First-principles data

the gas-phase reaction MoH2Cp2 + Si(CH3)(OSiH3)3 → MoH2(CH3)Cp + Si(OSiH3)3(cyclo[CHCHCHCHCH]), second reactant: a molecular model of a methyl; surface modeled: a low-k organosilicate by transition-state theory with Eckart tunneling on ωB97M-V//ωB97X-D3(BJ) (remark: not checked against measurements) → decadic logarithm of the fraction of reactive collisions in the infinite-pressure limit at 100 °C -53.5, decadic logarithm of the fraction of reactive collisions in the infinite-pressure limit at 200 °C -43.7, decadic logarithm of the fraction of reactive collisions in the infinite-pressure limit at 300 °C -37.3, decadic logarithm of the fraction of reactive collisions in the infinite-pressure limit at 400 °C -32.8